First-principles data

* tetragonal YSc2Al (space group P4/mmm), La-on-Y substitution, substitution level 1/8: HSE06 hybrid DFT density of states within about 0.4 eV of the Fermi level 1.009 states/eV per atom
* monoclinic CdSc2In (space group C2/m): r2SCAN meta-GGA bulk modulus 74 GPa
* monoclinic HfTi3VN5 (space group Cm), neutral O interstitial defect, supercell size: 30 atoms: HSE06 hybrid DFT density of states within about 0.4 eV of the Fermi level 0.246 states/eV per atom
* cubic Rb2MnHgCl6(100) surface (space group Fm-3m), 14.4-Å-thick slab: DFT (PBEsol) (remark: not the ground state) ionization energy 5.2 eV
* Sr2Zn7Al (space group C222), Na substituting for Sr, 1 in 6: PET-OMAD-S (machine-learned potential) substitution energy 1.4 eV
* trigonal Zr2TaSiC4(11-20) surface (space group P3m1), 8.5-Å-thick slab: r2SCAN meta-GGA surface energy 1.6 J/m2
* monoclinic BiSb11Te12 (space group Pm), near pair: DFT-LDA (remark: doubtful: it includes the strain energy of another functional's geometry) interaction energy of the pair (negative for attraction) -0.005 eV
* Ti2FeAl3 (space group P63/mmc), Mn substituting for Fe, 25% Mn: DFT (PBEsol) (remark: doubtful) lattice constant a 5.040 Å, lattice constant c 7.961 Å, mean distance from the doped site to its 6 nearest neighbours 2.493 Å, change in volume per atom 0.653 %
* tetragonal Pb4MgS3Se2 (space group I4mm): HSE06 hybrid DFT volume 26 Å³/atom
* tetragonal PtSn4(001) surface (space group P4/nbm), 11.2-Å-thick slab: r2SCAN meta-GGA mean distance to the nearest neighbour 2.794 Å, distance between the film's outermost nuclei 8.520 Å, shortest distance between two atoms 2.747 Å
* monoclinic SrAlSiN3 (space group P21), neutral vacancy on the Si sublattice, supercell size: 48 atoms: r2SCAN meta-GGA calculated widest gap near the Fermi level 2.451 eV, calculated gap between filled and empty levels 0.020 eV
* cubic PtS2 (platinum disulfide) (space group Fd-3m), neutral vacancy on the Pt sublattice, 24-atom supercell, S-rich conditions: PET-OMat-S (machine-learned potential) (remark: doubtful: the cell, or its vacuum, may be too small for this result) defect formation energy 2.7 eV
* monoclinic ordered TaWSe3.5Te0.5 (space group Pm), neutral vacancy on the W sublattice (next to 4 Se and 2 Te), supercell size: 24 atoms: optB88-vdW density of states within about 0.4 eV of the Fermi level 0.397 states/eV per atom
* cubic YCu3O4 (space group Pm-3n), neutral C interstitial defect, 32-atom supercell, elemental reference states: SevenNet-0 (machine-learned potential) defect formation energy 2.7 eV
* tetragonal PtAl4Ge(101) surface (space group P4/mmm), 6.9-Å-thick slab: HSE06 hybrid DFT work function 3.9 eV
* hexagonal BiSF(11-20) surface (space group P63mc), 8.1-Å-thick slab: HSE06 hybrid DFT mean distance to the nearest neighbour 2.273 Å, distance between the film's outermost nuclei 6.085 Å, shortest distance between two atoms 2.103 Å
* trigonal VW3CN3 (space group P3m1): optB86b-vdW density of states within about 0.4 eV of the Fermi level 0.421 states/eV per atom
* monoclinic Ni4AgPdSn8 (space group C2/m): HSE06 hybrid DFT energy of formation -0.3 eV/atom
* rhombohedral Mg3V2O8 (magnesium orthovanadate) (space group R-3m), Ti-on-vanadium substitution, substitution level 1/4: r2SCAN meta-GGA lattice constant a 6.039 Å, lattice constant c 13.67 Å, mean distance from the doped site to its 4 nearest neighbours 1.824 Å, change in volume per atom 1.154 %
* orthorhombic HfZr2Ni3Ga3 (space group Amm2): r2SCAN meta-GGA energy of formation -0.7 eV/atom
* Li2Al2SeS3 (space group C2): PBEsol0 calculated band gap 4.9 eV
* wurtzstannite CZTS, Cd-on-Zn substitution, substitution level 1/4: r2SCAN meta-GGA substitution energy 0.4 eV
* tetragonal Mg2Au2Ag (space group P4/mbm): DFT (PBEsol) density of states within about 0.4 eV of the Fermi level 0.304 states/eV per atom
* CuSiO3 (space group Pmma): r2SCAN+D3(BJ) (remark: not the ground state) largest spin moment on one atom 0.695 μB
* γ-Nb4N3 (space group I4/mmm), Se substituting for N (site 1 of 2), 1 in 15: HSE06 hybrid DFT substitution energy 4.2 eV
* KVS2O8 (space group R-3), F substituting for O (4-fold site), 1 in 32: LDA+U net spin moment of the cell 9 μB, largest spin moment on one atom 2.174 μB
* CrNi2 (space group I4/mmm), (001) surface, 16.0 Å film: r2SCAN meta-GGA work function 4.4 eV
* rhombohedral CsCrSe2 (space group R-3m): r2SCAN+rVV10 (remark: doubtful) hole mass (harmonic mean over directions) 0.853 m_e
* tetragonal Y2PtN2 (space group I4/mmm), O-on-N substitution, substitution level 1/10: HSE06 hybrid DFT density of states within about 0.4 eV of the Fermi level 0.140 states/eV per atom
* tetragonal CeRh2Si2 (space group I4/mmm), Ir-on-Rh substitution, substitution level 1/10: MACE-MPA-0 (machine-learned potential) substitution energy 0.0 eV
* orthorhombic Al2BP3(100) surface (space group Imm2), 9.0-Å-thick slab: r2SCAN meta-GGA electron affinity 4.6 eV
* ZnSnO3 (space group C2): r2SCAN meta-GGA mean electron mass 0.26 m_e